When CeYBr₆ (space group C2/m, #12) is calculated with r2SCAN+rVV10, the magnetization is 0.042 T.

We ran DFT (r2SCAN) on VCrNi₁₄ (space group P4/mmm, #123) and found that its magnetization is 0.55 T and its spin polarisation at the Fermi level is -56 %.